First-principles data

ωB97X-D3(BJ) run on gaseous TeF6⁺, doublet, cation of: tellurium hexafluoride finished: shortest center-to-ligand Te-F distance = 1.789 Å, longest centre–ligand distance r_max(Te–F) = 2.435 Å, smallest F–Te–F bond angle = 77 deg, θ_max(F–Te–F) = 180 deg